Task: estimate the CCSD(T)//ωB97X-D3(BJ) result for gaseous AlMe2(Me-amd) (name: (N,N'-dimethylacetamidinato)dimethylaluminium) (remark: not checked against measurements; the ion is at best metastable; a dipole-bound anion wouldn't show in this basis).
Answer: adiabatic electron affinity -0.62 eV

Task: estimate the result of a mean-field microkinetic model on optB88-vdW//rev-vdW-DF2 (worse than guessing on published processes) for thermal ALD of Ir on Ir(211) from Ir(EtCp)(chd), then H2 (doses: 10 Pa for 2 s then 100 Pa for 10 s, with 5 s purges, chd: 1,3-cyclohexadiene) (remark: this model missed its lab check; every site acts as a step edge in the model; the precursor already loosens a ligand as it lands; the model has no sink for the precursor's carbon, so any that stays limits growth; self-limited growth; growth that counts as self-limited may still rise with the dose).
Answer: net Ir deposition per ALD cycle at 300 °C 7.5 atoms/nm²

Task: estimate the r2SCAN+rVV10 result for an MFM capacitor at V = 0 (film: Pca21 Hf0.5Zr0.5O2 (001), both electrodes: TiC (111) with Ti termination) (8 cation planes thick, ordered alloy, rock-salt TiC strained to fit the film, abrupt single-domain model, polarization counted from cubic fluorite, polarized from bottom to top, with one O moved from the film's outermost layer into the electrode at the top interface, one per 79 Å², neutral cell, planes counted from the interface that the polarization points away from) (remark: not checked against measurements; an electrode reconstructed; the defect may be spread over several sites; the film became distorted at an interface).
Answer: layer-averaged cation Bader charge (cation layer 7) 2.45 e and layer-averaged cation Bader charge (cation layer 8) 1.96 e

Q: What does rev-vdW-DF2//r2SCAN+rVV10 give for the reaction CCTBA → CO* + C11H10Co2O5* (dissociative adsorption) on clean Rh(111) (0.99 nm² cell) (remark: not checked against measurements; its electronic state is in doubt; other bonds change too; r2SCAN+rVV10's magnetism here may be an artefact)?
A: The energy of reaction, from isolated reactants to product is -5.94 eV.

Q: What does ωB97X-D3(BJ) give for an intermediate of the gas-phase ligand exchange Sc(Me-amd)3 + AlH3 → ScH(Me-amd)2 + AlH2(Me-amd) (singlet, with both the old and the new bonds; Me-amd: N,N'-dimethylacetamidinate)?
A: The scandium–nitrogen distance for the bond that the reaction cleaves is 2.21 Å, the Mayer bond order of the Sc–N bond broken in the reaction is 0.68, the aluminum–hydrogen distance for the bond that the reaction cleaves is 1.64 Å, the Mayer bond order of the Al–H bond broken in the reaction is 0.66, the Sc–H separation for the bond created by the reaction is 2.08 Å and the Mayer bond index of the Sc-H bond that the reaction creates is 0.29.

Task: estimate the rev-vdW-DF2 result for Mo(CH2CHCH2)Cp(CO)2 adsorbed on Mo(110) precovered with 9.1 CO per nm² (1.75 nm² cell).
Answer: total net Bader charge summed over the adsorbate atoms -1.99 e, change in surface work function after adsorption -0.89 eV and highest unscaled harmonic adsorbate frequency ω_max 3174 cm^-1

Task: estimate the r2SCAN+rVV10 result for the band of the skeletal bend at CH bonded to two C and O (mixed with the rock of CH3 bonded to C; skeletal bend at Hf bonded to two Cl and three O; 2 modes per cell) at the reacting site after the step O-HfCl3* + iPrOH → O-HfCl2(OiPr)* + HCl (earlier: HfCl4 binds at O-H and loses Cl as HCl) on α-cristobalite SiO2(101) with 4.9 single silanols per nm² (1.6 nm² cell) (remark: such values missed their lab check in r2SCAN+rVV10; the product may have lower forms).
Answer: lowest harmonic frequency in the band 437 cm^-1, upper end of the band's harmonic frequency range 469 cm^-1, harmonic wavenumber for polarization perpendicular to the surface 469 cm^-1 and band position (harmonic, electric vector parallel to the surface) 450 cm^-1

Task: estimate the ωB97M-V/SMD//B3LYP-D4 result for the reaction in which aqueous H2O2 oxidizes the silicon–silicon bond of the SiF3-Si(GeH3)3 cluster model for SiGe (3 further explicit waters, etchant at 1 mol/L, multistep oxidation) (remark: this method missed its lab check).
Answer: free energy of the pre-reaction complex with respect to the isolated reactants at 25 °C 33.3 kJ/mol, relative Gibbs energy of TS1 (Si-O bond forming and H transfer, 25 °C, separated reactants taken as zero) 36.4 kJ/mol, relative Gibbs energy of the intermediate adduct (25 °C, separated reactants taken as zero) 33.2 kJ/mol, Gibbs energy of the second transition state relative to the separated reactants (2 Si-O bonds form, Si-Si breaks, O-O breaks and H transfer, 25 °C) 67.7 kJ/mol and Gibbs free energy change from the separated reactants to the product complex at 25 °C -492.5 kJ/mol

Q: What does HSE06 on r2SCAN+rVV10 geometries give for polar orthorhombic (Pca21) ZrO2 with Y on 3.12% of the cation sites and H on 1.56% of the anion sites (stress-free, one quasi-random Zr31YO63H cell, uniform polarization reversal with oxygen crossing the cation planes, through Pbcm)?
A: The calculated bandgap energy (at the transition state) is 5.53 eV.

Q: What does DFT-r2SCAN give for a platinum substitutional complexed with an interstitial fluorine atom (Pt_Si–F_i) in Si-I (in its lowest form at each charge)?
A: The (−/0) defect level above the top of the valence band is 0.51 eV, the pressure coefficient of the (0/-1) charge transition level with respect to the valence band edge is -32 meV/GPa and the linear pressure coefficient of E_CBM − ε(0/-1) is 15 meV/GPa.

Q: What does r2SCAN+rVV10 give for the reaction Al-O + NH3 → Al-NH2 + H-O of one molecule with one Al-O bond in non-crystalline Al3O3N (at one 1.98 Å bond picked for a low transition state, with the attacked Al bonded to 4 O and 1 N, and the leaving O to 3 Al at angles of 89° and 138° to the bond) (remark: barely checked against measurements; a learned potential made the glass; other bonds change too; probably about 0.2 eV too low, to judge by coupled cluster on molecules; the search is unsure in glasses with a metal; the attacked bond doesn't fully break; a higher saddle may lie on the way)?
A: The ETS (vs. free gas + empty glass) is 0.99 eV.

Q: What does r2SCAN on HSE06 geometries give for aluminum replacing gallium complexed with boron replacing gallium (AlGa–BGa) in wurtzite GaN (charge +1, spin 1/2, about Cs symmetry, nucleus: Ga with 4 N at 1.93 to 2.05 Å, 5.21 Å from the atom with the most spin) (remark: the isotropic part lacks core polarization; in a test radical the isotropic part was over 25% off the all-electron value)?
A: The gallium-69 contact hyperfine constant is -10.3 MHz and the anisotropic part (A∥ − a_iso)/2 of the ⁶⁹Ga hyperfine interaction is 1.40 MHz.